First-principles data

* SnZnS2 (R3m), on the lattice of SnZnSe2: LDA m_h* (harmonic average over directions) 0.755 m₀
* InH₂F (#123): PBEsol lowest zone-center optical phonon frequency (negative if imaginary) 70.87 cm^-1